Relaxed structures from a DFT study of these cases:
- C on O's site with added H near the interface of amorphous SiO2 on amorphous InGaZnO4
- C on O's site near the interface of amorphous SiO2 on amorphous InGaZnO4

They can include metastable forms and reference structures, such as a clean host or a free molecule. Learned potentials proposed many of the starting structures, and made any amorphous part.

A periodic cell (CGa20HIn20O149Si35Zn20, net moment 1 μB), relaxed in r2SCAN:
246
Lattice="11 0 0 0 11 0 0 0 26.3236" pbc="T T T"
O 6.879 4.555 0.019
Si 9.308 10.085 0.105
O 4.731 10.304 0.077
O 7.615 9.981 0.164
O 9.754 0.562 0.411
O 6.707 1.905 0.387
O 4.626 3.776 0.55
O 1.541 7.493 0.509
Zn 8.831 2.157 0.604
Zn 0.458 5.798 0.568
Ga 6.272 0.171 0.711
O 2.151 2.518 0.702
O 2.07 10.441 0.789
In 5.409 5.815 0.939
O 9.557 6.042 0.994
O 6.655 7.481 1.164
O 9.99 9.056 1.185
In 8.648 7.575 1.931
Ga 0.915 8.743 1.89
Zn 3.002 3.895 1.952
In 1.891 1.025 2.177
O 9.038 3.262 2.161
O 1.074 4.756 2.173
O 6.075 10.804 2.475
O 4.306 5.424 2.677
Zn 4.631 9.392 2.667
Ga 10.687 3.644 2.834
O 2.711 8.474 2.807
O 6.009 2.881 3.137
O 10.956 7.499 3.087
O 0.731 10.265 3.124
O 0.433 2.039 3.286
O 3.523 10.945 3.275
O 3.138 2.548 3.399
Zn 7.869 2.531 3.48
Zn 3.666 7.016 3.731
O 8.181 8.578 3.688
Ga 5.572 4.543 3.781
O 7.033 5.669 3.894
Zn 0.818 5.931 3.884
Zn 7.417 10.318 3.857
In 5.044 1.227 3.958
Ga 2.26 9.869 4.119
O 8.571 0.856 4.223
O 5.144 8.238 4.221
O 10.368 4.568 4.464
In 10.658 0.638 4.64
In 9.986 8.219 4.804
O 2.424 6.174 4.931
Zn 6.84 7.434 4.865
Ga 2.575 2.247 5.143
O 6.159 10.908 5.25
O 1.775 0.588 5.333
O 4.781 4.63 5.442
In 8.422 4.989 5.368
O 7.324 3.193 5.529
O 2.654 9.036 5.676
O 10.62 9.879 5.783
O 4.291 1.942 5.852
O 8.611 7.004 5.861
Zn 5.032 9.331 5.921
O 0.214 7.042 6.121
O 1.867 3.603 6.205
In 7.96 1.277 6.335
O 10.147 1.883 6.303
Zn 10.889 3.682 6.282
Ga 3.161 4.998 6.28
Ga 1.927 7.552 6.494
Ga 5.654 3.533 6.697
O 6.215 7.949 6.904
In 1.973 10.523 7.199
O 9.499 4.801 7.252
O 3.049 6.419 7.431
O 8.182 10.522 7.436
O 6.16 1.857 7.538
Ga 10.025 6.651 7.513
O 4.25 10.157 7.512
Ga 4.526 0.981 7.579
O 6.616 4.934 7.62
Zn 10.051 9.867 7.656
Ga 7.53 8.842 7.825
O 3.996 3.915 7.888
O 2.757 1.295 8.055
O 1.631 8.664 8.181
O 9.227 8.154 8.282
Zn 10.384 1.704 8.36
O 8.505 2.246 8.407
Zn 5.704 6.636 8.363
O 0.334 0.031 8.478
Ga 2.422 3.01 8.491
Ga 7.969 4.042 8.57
O 0.597 3.28 8.767
O 0.392 6.209 8.807
Ga 6.836 1.479 9.342
In 2.33 6.984 9.38
O 4.375 7.649 9.507
O 6.834 9.08 9.533
O 5.057 0.726 9.559
Ga 10.802 4.711 9.64
In 4.753 9.643 9.646
Zn 4.848 4.116 9.788
O 8.977 4.953 9.832
O 6.612 3.302 9.867
Zn 1.047 9.685 9.962
O 3.15 3.009 10.268
O 6.308 6.134 10.387
O 3.513 5.558 10.563
O 7.679 0.67 10.765
In 8.386 9.624 10.791
O 2.935 10.223 10.804
O 10.387 10.202 10.865
O 1.479 8.017 11.091
In 3.49 1.194 11.174
Ga 7.975 5.853 11.164
O 9.78 2.303 11.306
Ga 4.809 6.734 11.322
O 0.503 4.949 11.374
Zn 2.419 4.289 11.53
O 9.06 7.319 11.575
Ga 10.663 0.759 11.812
In 7.694 2.587 11.802
O 1.295 1.665 12.072
O 5.486 2.037 12.084
O 4.781 8.466 12.101
In 0.158 6.922 12.299
Zn 10.857 3.442 12.398
C 7.616 4.596 12.597
In 2.742 8.928 12.737
O 7.542 9.472 12.702
O 4.536 5.752 13.099
O 3.566 0.954 13.34
H 9.084 5.232 13.267
O 2.114 6.83 13.41
Zn 8.5 7.932 13.425
O 9.966 10.974 13.409
O 2.453 4.15 13.46
Si 5.123 1.446 13.564
Ga 5.778 9.171 13.572
Zn 7.951 0.137 13.674
O 9.943 5.529 13.736
O 10.38 8.293 13.737
O 5.979 0.072 13.834
O 1.366 10.044 13.798
Si 3.09 5.617 13.906
O 8.257 1.998 14.017
In 6.055 4.387 14.036
In 1.915 2.046 14.097
O 10.854 2.78 14.187
Si 10.832 9.795 14.174
O 6.822 7.81 14.463
O 5.245 2.612 14.645
O 4.106 9.143 14.574
Si 9.459 2.505 14.982
Si 9.659 5.399 15.391
O 3.381 5.634 15.497
O 8.993 3.95 15.61
O 6.225 5.472 15.722
O 10.328 9.947 15.723
O 8.644 6.586 15.786
Si 7.012 6.836 15.78
O 2.086 2.12 16.075
O 0.079 5.565 16.106
Si 4.021 9.695 16.115
O 9.779 1.49 16.199
O 5.361 10.557 16.367
O 2.73 10.597 16.458
O 7.894 10.748 16.54
Si 9.503 10.966 16.669
O 4.433 3.734 17.041
Si 3.621 5.113 17.016
O 6.568 7.629 17.107
Si 2.47 1.043 17.183
O 4.074 8.49 17.186
Si 6.506 0.168 17.296
O 6.316 1.775 17.405
Si 0.619 5.475 17.631
O 2.13 4.919 17.658
Si 5.169 7.564 17.932
O 3.798 1.434 18.045
Si 4.981 2.535 17.953
O 4.456 6.122 17.979
O 0.59 6.983 18.238
O 9.953 10.734 18.194
O 1.289 0.919 18.275
O 10.602 4.539 18.484
O 6.441 10.554 18.797
Si 10.917 0.704 19.066
O 10.066 2.066 19.275
O 5.371 3.124 19.417
O 5.636 8.102 19.398
O 2.588 8.111 19.62
Si 1.141 7.384 19.696
Si 10.341 3.572 19.757
Si 5.818 9.63 19.959
O 3.118 4.017 20.425
O 4.295 10 20.399
O 0.242 0.041 20.493
O 1.312 6.024 20.544
O 0.138 8.401 20.458
O 0.655 3.507 20.684
Si 4.699 3.866 20.668
O 9.111 4.118 20.684
O 5.25 5.38 20.872
Si 3.298 8.831 20.897
Si 1.768 4.58 21.083
Si 0.567 9.711 21.331
O 6.693 9.776 21.299
O 2.129 9.561 21.735
O 4.011 7.662 21.782
O 4.952 3.014 22.017
Si 4.994 6.416 22.087
Si 8.81 3.963 22.268
O 6.455 6.977 22.439
O 7.533 3.017 22.509
O 1.918 4.739 22.677
O 10.783 9.796 22.716
Si 6.718 10.368 22.823
O 6.046 0.839 22.907
O 8.87 8.031 22.856
Si 6.097 2.44 22.996
O 10.146 3.424 22.997
O 8.51 5.401 23.011
O 8.299 10.598 23.148
Si 7.829 6.87 23.234
O 4.373 5.557 23.342
Si 9.403 9.462 23.431
Si 2.917 5.056 23.893
O 6.038 9.372 23.873
O 5.777 2.931 24.509
Si 10.555 3.432 24.57
O 2.361 6.334 24.736
O 0.724 2.343 24.803
O 2.961 3.68 24.76
O 7.561 6.907 24.843
O 9.692 9.397 25.009
O 2.982 0.916 25.11
O 2.833 9.08 25.069
O 10.895 4.923 25.166
O 9.12 3.166 25.321
Si 2.235 2.361 25.411
In 8.702 5.262 25.651
Si 2.75 7.574 25.71
In 6.183 8.45 25.66
Si 3.137 10.473 25.89
Si 5.937 3.231 26.089
O 4.303 7.285 26.198

A periodic cell (CGa20HIn20O149Si35Zn20, net moment 1 μB), relaxed in r2SCAN:
246
Lattice="11 0 0 0 11 0 0 0 26.3236" pbc="T T T"
O 6.878 4.56 -0.002
Si 9.316 10.088 0.111
O 4.74 10.299 0.053
O 7.623 9.983 0.169
O 9.764 0.559 0.45
O 6.714 1.905 0.383
O 4.634 3.771 0.55
O 1.535 7.484 0.503
Zn 8.833 2.155 0.601
Zn 0.451 5.785 0.579
Ga 6.272 0.17 0.701
O 2.146 2.517 0.699
O 2.084 10.443 0.781
In 5.4 5.813 0.925
O 9.547 6.027 0.987
O 6.645 7.48 1.152
O 9.991 9.038 1.176
Zn 2.982 3.889 1.949
In 8.636 7.567 1.908
Ga 0.897 8.715 1.893
In 1.862 1.012 2.164
O 9.027 3.252 2.168
O 1.054 4.742 2.193
O 6.044 10.802 2.463
Zn 4.598 9.386 2.647
O 4.275 5.423 2.659
O 2.686 8.458 2.809
Ga 10.673 3.623 2.85
O 5.991 2.871 3.126
O 10.94 7.47 3.084
O 0.707 10.247 3.111
O 0.423 2.021 3.307
O 3.495 10.932 3.275
O 3.119 2.535 3.393
Zn 7.846 2.51 3.469
Zn 3.644 7.008 3.733
O 8.172 8.58 3.661
Ga 5.535 4.531 3.755
Zn 7.398 10.312 3.823
In 5.011 1.225 3.941
O 6.992 5.658 3.872
Zn 0.782 5.905 3.917
Ga 2.23 9.86 4.119
O 8.549 0.842 4.207
O 5.125 8.241 4.203
O 10.341 4.528 4.489
In 10.621 0.614 4.647
Zn 6.833 7.445 4.823
In 9.971 8.198 4.793
O 2.406 6.153 4.949
Ga 2.534 2.209 5.127
O 6.156 10.927 5.235
O 1.736 0.553 5.33
In 8.387 4.973 5.329
O 4.732 4.591 5.413
O 7.289 3.171 5.534
O 2.648 9.015 5.667
O 4.251 1.905 5.845
O 8.59 6.984 5.815
O 10.619 9.845 5.778
Zn 5.031 9.364 5.899
O 0.219 7.011 6.107
O 1.792 3.564 6.178
In 7.885 1.226 6.333
O 10.059 1.817 6.337
Zn 10.805 3.614 6.339
Ga 3.111 4.937 6.263
Ga 1.944 7.521 6.497
Ga 5.623 3.498 6.656
O 6.195 7.975 6.853
O 9.404 4.795 7.243
In 1.932 10.461 7.197
O 3.213 6.428 7.396
O 8.143 10.463 7.424
O 6.101 1.858 7.549
Ga 10.031 6.609 7.5
O 4.25 10.116 7.534
Ga 4.482 0.946 7.597
O 6.482 4.955 7.598
Zn 10.006 9.816 7.637
O 3.863 3.856 7.832
Ga 7.498 8.778 7.884
O 2.7 1.232 8.025
Zn 5.267 6.62 7.952
O 1.638 8.585 8.159
O 9.217 8.094 8.264
Zn 10.259 1.616 8.401
Ga 2.284 2.933 8.429
O 8.414 2.302 8.456
O 0.291 10.966 8.474
Ga 7.906 4.127 8.553
O 0.469 3.218 8.688
O 0.458 6.085 8.706
Ga 6.758 1.57 9.374
In 2.31 6.959 9.411
O 4.411 7.58 9.522
O 5.014 0.734 9.567
Ga 10.777 4.663 9.642
O 6.858 9.077 9.599
Zn 4.621 3.98 9.702
In 4.775 9.61 9.69
O 8.958 5.017 9.82
O 6.479 3.435 9.863
Zn 1.004 9.712 10.028
O 3.001 2.952 10.21
H 6.332 5.108 10.508
O 3.499 5.497 10.576
O 6.41 6.084 10.618
O 7.644 0.717 10.747
O 2.945 10.18 10.794
In 8.4 9.687 10.864
O 10.37 10.344 10.894
O 1.453 8.023 11.084
In 3.428 1.17 11.202
O 0.483 4.962 11.331
O 9.798 2.421 11.398
Ga 8.209 5.853 11.363
Ga 4.762 6.705 11.359
Zn 2.292 4.204 11.528
O 9.128 7.399 11.624
Ga 10.692 0.89 11.893
In 7.688 2.502 11.884
O 1.395 1.591 12.039
O 5.44 2.045 12.063
O 4.81 8.471 12.066
In 0.222 6.923 12.396
Zn 10.374 3.844 12.595
C 7.695 4.51 12.617
In 2.767 8.962 12.751
O 7.604 9.486 12.779
O 4.594 5.745 13.095
O 3.567 0.943 13.375
O 2.216 6.863 13.386
O 9.992 0.014 13.453
O 2.483 4.169 13.453
Zn 8.562 7.931 13.523
Si 5.114 1.449 13.556
Ga 5.802 9.177 13.555
O 10.208 5.525 13.669
O 5.99 0.082 13.795
O 10.435 8.344 13.787
O 1.409 10.082 13.815
Zn 7.975 0.106 13.854
Si 3.145 5.618 13.896
In 6.126 4.371 14.047
O 8.242 1.982 14.103
In 1.896 2.088 14.061
O 10.841 2.71 14.135
Si 10.878 9.846 14.205
O 6.777 7.793 14.439
O 5.274 2.612 14.634
O 4.129 9.155 14.554
Si 9.483 2.519 15.013
Si 9.773 5.439 15.233
O 9.076 4.009 15.546
O 3.431 5.643 15.487
O 8.698 6.626 15.562
O 6.293 5.443 15.734
Si 7.063 6.818 15.734
O 10.397 10.01 15.764
O 2.095 2.088 16.046
O 0.1 5.623 16.123
Si 4.062 9.694 16.101
O 9.797 1.546 16.267
O 5.396 10.576 16.331
O 2.763 10.565 16.48
O 7.928 10.777 16.494
Si 9.538 0.007 16.697
O 4.435 3.734 17.035
Si 3.649 5.129 17.012
O 6.674 7.59 17.097
Si 2.482 1.027 17.165
O 4.175 8.479 17.154
Si 6.535 0.182 17.27
O 6.331 1.785 17.397
Si 0.634 5.508 17.632
O 2.157 4.97 17.659
Si 4.987 2.535 17.942
Si 5.262 7.548 17.907
O 3.807 1.432 18.03
O 4.521 6.119 17.965
O 9.935 10.758 18.233
O 1.294 0.906 18.257
O 0.595 7.008 18.26
O 10.636 4.555 18.491
O 6.487 10.549 18.763
Si 10.936 0.718 19.079
O 10.094 2.084 19.293
O 5.38 3.12 19.409
O 5.71 8.096 19.376
O 2.616 8.123 19.612
Si 1.165 7.403 19.707
Si 10.366 3.594 19.761
Si 5.87 9.626 19.931
O 3.138 4.041 20.413
O 4.346 9.993 20.369
O 0.28 0.065 20.508
O 0.173 8.426 20.476
O 1.339 6.05 20.564
O 0.675 3.527 20.695
Si 4.716 3.87 20.658
O 9.132 4.142 20.685
O 5.284 5.376 20.875
Si 3.338 8.84 20.881
Si 1.792 4.598 21.081
Si 0.613 9.735 21.341
O 6.738 9.784 21.276
O 2.181 9.585 21.728
O 4.047 7.667 21.767
O 4.957 3.014 22.01
Si 5.024 6.419 22.082
Si 8.826 3.98 22.265
O 6.484 6.983 22.434
O 7.537 3.048 22.506
O 1.946 4.736 22.677
O 10.833 9.809 22.733
Si 6.758 10.379 22.799
O 6.08 0.846 22.881
O 8.903 8.047 22.857
Si 6.108 2.446 22.983
O 10.154 3.425 22.997
O 8.54 5.416 23.025
O 8.338 10.616 23.124
Si 7.857 6.89 23.233
O 4.396 5.569 23.343
Si 9.439 9.481 23.425
Si 2.939 5.061 23.89
O 6.082 9.384 23.856
O 5.78 2.919 24.502
Si 10.566 3.43 24.568
O 2.371 6.337 24.728
O 0.737 2.341 24.794
O 2.975 3.688 24.766
O 7.581 6.927 24.841
O 9.708 9.427 25.008
O 2.994 0.922 25.104
O 2.828 9.082 25.061
O 10.905 4.918 25.17
O 9.131 3.159 25.32
Si 2.245 2.366 25.406
In 8.706 5.259 25.63
In 6.186 8.456 25.644
Si 2.747 7.576 25.704
Si 3.143 10.475 25.877
Si 5.942 3.229 26.079
O 4.3 7.294 26.195

A periodic cell (CGa20HIn20O149Si35Zn20, charge -1), relaxed in r2SCAN:
246
Lattice="11 0 0 0 11 0 0 0 26.3236" pbc="T T T"
O 6.896 4.514 0.024
O 4.785 10.256 0.001
Si 9.336 10.029 0.114
O 7.644 9.933 0.171
O 9.79 0.504 0.427
O 6.724 1.846 0.366
O 1.54 7.434 0.533
Zn 8.84 2.087 0.606
O 4.654 3.725 0.571
Zn 0.474 5.72 0.584
Ga 6.285 0.114 0.72
O 2.167 2.454 0.712
O 2.156 10.417 0.796
In 5.423 5.763 0.988
O 9.576 5.97 0.993
O 6.685 7.415 1.143
O 10.017 8.98 1.172
In 8.677 7.505 1.925
Zn 2.97 3.828 1.973
Ga 0.882 8.635 1.952
In 1.88 0.951 2.195
O 9.004 3.179 2.166
O 1.036 4.662 2.19
O 6.021 10.707 2.463
O 4.237 5.35 2.672
Zn 4.566 9.315 2.703
O 2.655 8.389 2.847
Ga 10.644 3.546 2.862
O 5.954 2.761 3.114
O 10.899 7.408 3.134
O 0.722 10.205 3.096
O 0.404 1.948 3.309
O 3.485 10.85 3.333
O 3.1 2.464 3.412
Zn 7.828 2.466 3.495
O 8.171 8.524 3.634
Ga 5.498 4.419 3.758
O 6.966 5.532 3.794
Zn 3.587 6.92 3.769
Zn 7.383 10.233 3.841
Zn 0.748 5.816 3.901
In 5.011 1.128 3.985
O 8.537 0.761 4.188
O 5.084 8.136 4.226
Ga 2.195 9.796 4.178
O 10.298 4.483 4.471
In 10.613 0.511 4.639
Zn 6.775 7.345 4.711
In 9.89 8.043 4.891
O 2.332 6.087 4.962
Ga 2.534 2.15 5.156
O 6.123 10.793 5.247
O 1.742 0.486 5.357
O 4.705 4.526 5.41
In 8.317 4.928 5.378
O 7.28 3.078 5.49
O 2.633 8.904 5.699
O 10.72 9.701 5.709
O 8.376 6.95 5.777
O 4.252 1.85 5.865
Zn 5.008 9.22 5.974
O 1.813 3.503 6.214
In 7.906 1.149 6.313
O 10.078 1.774 6.275
Zn 10.826 3.583 6.304
Ga 3.112 4.912 6.306
O 0.088 6.869 6.27
Ga 1.824 7.442 6.524
Ga 5.589 3.428 6.679
O 6.133 7.892 6.995
O 9.416 4.693 7.205
O 8.297 10.307 7.206
In 2.011 10.398 7.227
O 6.139 1.743 7.517
O 6.585 4.854 7.504
O 2.979 6.327 7.458
Ga 4.499 0.904 7.627
Zn 10.139 9.63 7.591
O 4.215 10.081 7.555
Ga 10.099 6.4 7.822
Ga 7.538 8.739 7.797
O 3.948 3.828 7.855
O 2.735 1.213 8.087
O 1.501 8.527 8.174
Zn 10.334 1.546 8.298
O 9.215 7.99 8.32
O 8.445 2.123 8.423
Ga 2.325 2.937 8.446
Zn 5.649 6.566 8.366
O 0.33 10.905 8.398
Ga 7.943 3.985 8.474
O 0.496 3.127 8.704
O 0.403 5.859 9.024
Ga 6.816 1.414 9.368
In 2.237 6.901 9.426
O 4.287 7.638 9.518
O 6.912 9.261 9.484
O 5.074 0.677 9.592
O 6.503 3.294 9.725
O 8.91 5.006 9.693
In 4.78 9.6 9.749
Zn 4.702 4.082 9.794
Ga 10.668 4.289 9.961
Zn 1.016 9.751 10.024
O 3.022 3.033 10.216
O 6.277 6.185 10.323
O 3.455 5.531 10.639
In 8.553 9.412 10.744
O 2.922 10.266 10.832
O 10.346 10.473 10.761
O 7.692 0.835 10.969
O 9.868 2.716 11.047
Ga 7.949 5.861 11.109
O 1.428 8.082 11.083
In 3.395 1.252 11.212
Ga 4.771 6.757 11.284
O 9.04 7.369 11.461
Ga 10.639 1.132 11.631
In 7.5 2.841 11.59
Zn 2.218 4.241 11.55
O 0.375 4.944 11.582
O 1.363 1.723 11.991
O 5.279 2.231 11.97
O 4.796 8.539 12.032
In 0.196 6.96 12.36
C 7.908 4.626 12.596
O 7.561 9.45 12.589
In 2.733 9.024 12.733
Zn 9.871 4.153 12.769
Zn 7.933 0.32 13.069
O 4.627 5.867 13.099
O 9.937 0.301 13.222
O 2.217 6.953 13.388
Zn 8.544 7.898 13.396
O 3.56 1.192 13.488
Si 5.132 1.6 13.476
O 2.54 4.252 13.477
O 10.343 8.604 13.471
Ga 5.842 9.257 13.48
O 6.002 0.202 13.571
O 1.351 10.258 13.691
In 6.263 4.654 13.928
Si 3.165 5.717 13.884
O 10.124 5.925 13.875
In 1.774 2.237 14.012
Si 10.783 10.077 13.967
O 10.689 2.868 14.083
O 8.168 1.978 14.405
O 5.717 2.687 14.519
O 6.883 7.915 14.462
O 4.172 9.273 14.512
H 7.229 2.262 14.672
Si 9.493 2.663 15.151
Si 9.756 5.624 15.408
O 3.422 5.768 15.486
O 10.282 10.187 15.524
O 9.073 4.149 15.661
O 6.307 5.605 15.704
Si 7.086 6.978 15.805
O 8.709 6.758 15.915
O 2.028 2.248 16.008
Si 4.088 9.839 16.049
O 0.144 5.645 16.218
O 5.45 10.685 16.281
O 9.879 1.661 16.355
O 2.793 10.743 16.369
Si 9.568 0.086 16.651
O 7.969 10.859 16.687
O 4.536 3.862 16.963
Si 3.676 5.22 16.984
Si 2.498 1.182 17.09
O 6.583 7.779 17.107
O 4.105 8.657 17.157
Si 6.538 0.271 17.306
O 6.379 1.887 17.378
O 2.222 4.958 17.682
Si 0.695 5.48 17.706
O 3.845 1.574 17.926
Si 5.038 2.656 17.892
O 4.481 6.252 17.945
Si 5.175 7.701 17.903
O 10.149 10.709 18.109
O 1.394 1.036 18.261
O 0.639 6.97 18.355
O 10.712 4.491 18.542
O 6.335 10.683 18.809
Si 0.041 0.693 19.033
O 10.128 2.006 19.322
O 5.403 3.208 19.377
O 5.616 8.202 19.391
O 2.627 8.119 19.719
Si 10.399 3.518 19.792
Si 1.192 7.364 19.802
Si 5.796 9.714 19.976
O 3.135 3.963 20.437
O 0.399 10.99 20.434
O 4.291 10.047 20.505
O 1.38 5.997 20.634
O 0.175 8.36 20.573
Si 4.722 3.876 20.661
O 9.147 4.066 20.69
O 0.686 3.464 20.757
O 5.22 5.402 20.884
Si 3.332 8.844 20.995
Si 1.809 4.532 21.133
O 6.724 9.821 21.287
Si 0.614 9.71 21.372
O 4.067 7.682 21.866
O 2.152 9.536 21.854
O 5.01 3.004 21.991
Si 5.026 6.411 22.13
Si 8.848 3.932 22.275
O 6.51 6.936 22.435
O 7.566 2.996 22.532
O 1.981 4.672 22.722
O 10.764 9.889 22.706
O 8.909 8.031 22.846
Si 6.723 10.355 22.835
O 6.047 0.824 22.935
Si 6.122 2.425 23.004
O 10.173 3.379 23.01
O 8.573 5.385 22.998
Si 7.886 6.853 23.232
O 8.293 10.592 23.19
O 4.42 5.538 23.385
Si 9.416 9.467 23.437
Si 2.967 5.016 23.937
O 6.057 9.316 23.852
O 5.79 2.922 24.509
Si 10.585 3.386 24.582
O 0.761 2.302 24.801
O 3.005 3.64 24.8
O 2.39 6.29 24.767
O 7.613 6.881 24.837
O 9.726 9.367 25.007
O 3.016 0.877 25.089
O 2.841 9.029 25.081
O 10.921 4.878 25.168
O 9.153 3.113 25.333
Si 2.267 2.313 25.423
In 8.716 5.21 25.651
Si 2.76 7.533 25.747
In 6.194 8.408 25.661
Si 3.179 10.434 25.875
Si 5.957 3.189 26.098
O 4.31 7.249 26.244

A periodic cell (CGa20HIn20O149Si35Zn20, charge -1), relaxed in r2SCAN:
246
Lattice="11 0 0 0 11 0 0 0 26.3236" pbc="T T T"
O 6.897 4.519 0.028
Si 9.352 10.03 0.098
O 7.659 9.936 0.154
O 9.805 0.507 0.401
O 6.737 1.849 0.386
O 1.545 7.444 0.533
Zn 8.854 2.084 0.611
O 4.656 3.728 0.582
Zn 0.482 5.726 0.581
Ga 6.302 0.115 0.721
O 2.168 2.463 0.706
O 2.179 10.431 0.795
In 5.431 5.769 1.003
O 9.584 5.98 0.984
O 6.689 7.424 1.149
O 10.03 8.984 1.159
In 8.69 7.514 1.921
Zn 2.965 3.837 1.978
Ga 0.889 8.634 1.96
In 1.895 0.959 2.194
O 9.005 3.189 2.157
O 1.041 4.673 2.184
O 6.032 10.698 2.459
O 4.233 5.355 2.675
Zn 4.58 9.314 2.711
O 2.671 8.393 2.844
Ga 10.649 3.554 2.85
O 5.951 2.756 3.108
O 10.903 7.414 3.134
O 0.732 10.204 3.096
O 0.397 1.946 3.278
O 3.501 10.855 3.332
O 3.096 2.467 3.41
Zn 7.829 2.478 3.49
O 8.181 8.538 3.619
Ga 5.495 4.414 3.755
O 6.966 5.522 3.762
Zn 3.592 6.924 3.777
Zn 7.4 10.246 3.836
Zn 0.75 5.822 3.915
In 5.024 1.127 3.994
O 8.543 0.777 4.191
O 5.09 8.138 4.239
Ga 2.21 9.804 4.173
O 10.303 4.486 4.457
In 10.621 0.523 4.627
Zn 6.785 7.34 4.667
In 9.891 8.049 4.897
O 2.341 6.09 4.964
Ga 2.535 2.157 5.159
O 6.145 10.796 5.247
O 1.742 0.49 5.348
O 4.713 4.529 5.411
In 8.323 4.923 5.366
O 7.285 3.083 5.476
O 8.365 6.939 5.733
O 2.605 8.915 5.699
O 10.639 9.735 5.726
O 4.251 1.852 5.86
Zn 5.053 9.229 5.985
O 1.818 3.519 6.199
In 7.936 1.165 6.322
O 10.107 1.782 6.267
Zn 10.838 3.595 6.292
Ga 3.12 4.915 6.312
O 0.1 6.872 6.252
Ga 1.831 7.447 6.53
Ga 5.602 3.442 6.683
O 6.145 7.915 7.035
O 9.435 4.702 7.189
In 1.997 10.406 7.228
O 8.235 10.377 7.366
O 6.139 1.753 7.5
O 6.592 4.858 7.508
O 3.006 6.343 7.457
O 4.21 10.092 7.538
Ga 4.492 0.917 7.617
Zn 10.097 9.669 7.619
Ga 10.104 6.403 7.806
O 3.962 3.844 7.865
Ga 7.534 8.745 7.886
O 2.728 1.229 8.076
O 1.51 8.533 8.18
Zn 10.354 1.574 8.307
O 9.224 7.986 8.255
O 8.47 2.164 8.374
Zn 5.618 6.573 8.36
O 0.326 10.915 8.408
Ga 2.364 2.951 8.489
Ga 7.948 3.998 8.486
O 0.535 3.138 8.74
O 0.415 5.87 9.009
Ga 6.824 1.426 9.315
In 2.239 6.906 9.429
O 4.274 7.647 9.546
O 5.059 0.692 9.573
O 6.879 9.15 9.588
O 8.927 5.046 9.671
In 4.771 9.611 9.714
O 6.555 3.273 9.754
Zn 4.778 4.116 9.822
Ga 10.671 4.315 9.948
Zn 1 9.74 10.026
O 3.103 3.041 10.241
O 6.204 6.087 10.301
O 3.423 5.548 10.665
O 7.695 0.737 10.824
O 2.937 10.249 10.824
O 10.36 10.476 10.792
In 8.451 9.627 10.873
O 9.867 2.684 11.033
Ga 7.919 5.879 11.076
O 1.434 8.079 11.094
In 3.444 1.236 11.199
Ga 4.758 6.755 11.296
O 8.945 7.431 11.446
Zn 2.21 4.227 11.542
In 7.632 2.699 11.626
O 0.363 4.957 11.582
Ga 10.666 1.121 11.655
O 1.383 1.742 11.95
O 5.391 2.185 12.042
O 4.825 8.524 12.079
In 0.201 6.968 12.36
C 7.907 4.612 12.523
In 2.754 9.011 12.718
Zn 9.863 4.181 12.751
O 7.604 9.535 12.814
O 4.648 5.833 13.121
O 10.027 0.287 13.268
O 3.526 1.12 13.404
O 2.235 6.938 13.408
Zn 8.551 7.833 13.368
Si 5.089 1.587 13.544
O 2.532 4.249 13.468
O 10.355 8.584 13.462
Ga 5.83 9.265 13.529
Zn 7.959 0.302 13.562
O 5.952 0.198 13.734
In 6.222 4.406 13.748
O 1.404 10.19 13.749
Si 3.179 5.693 13.886
O 10.05 5.986 13.884
In 1.783 2.244 13.977
Si 10.83 10.036 13.983
O 10.739 2.943 14.054
O 8.182 2.081 14.156
O 6.862 7.754 14.448
O 5.321 2.773 14.603
O 4.181 9.23 14.568
Si 9.441 2.64 14.998
Si 9.746 5.576 15.404
O 3.44 5.718 15.505
O 10.281 10.119 15.536
O 9.056 4.117 15.618
O 6.371 5.468 15.655
Si 7.114 6.939 15.816
O 2.064 2.284 15.974
O 8.694 6.675 16.02
Si 4.063 9.844 16.076
O 9.834 1.638 16.223
O 0.144 5.606 16.2
H 6.085 4.894 16.39
O 5.422 10.674 16.352
O 2.783 10.769 16.382
Si 9.559 0.087 16.599
O 7.95 10.845 16.619
Si 3.612 5.195 17.016
Si 2.482 1.22 17.071
O 4.664 3.951 17.057
O 6.491 7.655 17.094
O 4.055 8.674 17.2
Si 6.552 0.27 17.311
O 6.383 1.883 17.416
O 2.18 4.853 17.688
Si 0.669 5.45 17.696
O 3.812 1.637 17.93
Si 5.052 2.648 17.943
Si 5.1 7.699 17.932
O 4.381 6.263 17.974
O 10.108 10.753 18.081
O 1.356 1.086 18.224
O 0.697 6.953 18.314
O 10.655 4.522 18.554
O 6.4 10.669 18.819
Si 0.014 0.721 19.005
O 10.1 2.029 19.316
O 5.412 3.168 19.438
O 5.626 8.2 19.386
O 2.655 8.122 19.702
Si 10.367 3.535 19.801
Si 1.222 7.361 19.771
Si 5.819 9.714 19.977
O 3.124 3.931 20.447
O 0.388 10.995 20.39
O 0.193 8.361 20.519
O 4.309 10.057 20.484
O 1.406 6 20.61
O 0.664 3.486 20.75
Si 4.707 3.861 20.7
O 9.117 4.073 20.704
O 5.189 5.399 20.887
Si 3.342 8.859 20.983
Si 1.804 4.533 21.131
Si 0.609 9.715 21.328
O 6.733 9.807 21.294
O 2.149 9.557 21.815
O 4.074 7.701 21.86
O 4.989 3.009 22.039
Si 5.019 6.419 22.131
Si 8.835 3.929 22.293
O 6.512 6.924 22.422
O 7.553 2.991 22.545
O 1.974 4.688 22.718
O 10.753 9.878 22.659
O 8.905 8.025 22.841
Si 6.727 10.347 22.842
O 6.043 0.814 22.934
Si 6.116 2.415 23.03
O 10.167 3.376 23.01
O 8.564 5.381 23.017
Si 7.879 6.853 23.238
O 8.296 10.59 23.192
O 4.41 5.554 23.386
Si 9.42 9.462 23.424
O 6.062 9.301 23.848
Si 2.958 5.03 23.939
O 5.791 2.903 24.534
Si 10.588 3.387 24.582
O 0.768 2.306 24.791
O 3.005 3.652 24.796
O 2.383 6.306 24.764
O 7.605 6.886 24.841
O 9.75 9.368 24.99
O 3.026 0.888 25.081
O 2.851 9.038 25.079
O 10.926 4.879 25.162
O 9.156 3.114 25.334
Si 2.272 2.32 25.42
In 8.717 5.21 25.655
Si 2.765 7.544 25.75
In 6.191 8.413 25.67
Si 3.194 10.446 25.871
Si 5.962 3.188 26.12
O 4.314 7.249 26.244
O 4.803 10.267 26.306
